{"formula": "trigonal BiLaS3(11-20)", "sg": "P3m1", "case": "4.6 Å slab", "xc": "HSE06@PBE", "calculated smallest direct gap [eV]": 2.308}